Computed values

clean (-111)-oriented monoclinic HfO₂ surface, Hf atom (in Cl2Hf; bonded to 2 Cl, and to 3 O of the surface) of the adsorbed product of the step HfCl3* → HfCl2* + Cl* (earlier: HfCl4 dissociates at its bond to Cl), adsorption density 0.76 nm⁻² / PBEsol ΔSCF on r2SCAN+rVV10 geometries (remark: its lab check passed, but had no case like this; its calibration, in a metal, may not carry over; the product may have lower forms; less sure for a transition metal in a compound) / EB(Hf 4f7/2) (adsorbate-free surface E_vac = 0, calibrated to one experimental line) 21.35 eV